1. LuHfZr2 in Cmmm: PBEsol bulk modulus 85 GPa
2. Sc₄N₃ in I4/mmm, No. 139: SevenNet-0 (machine-learned potential) bulk modulus 163 GPa